| Crystal | Space group | Theory | Remark | Néel temperature from HSE06 energy mapping [K] |
|---|---|---|---|---|
| CuNiO2 | C2/m | HSE06 fit to orders, Monte Carlo | classical, and 518 K with the quantum factor | 209 |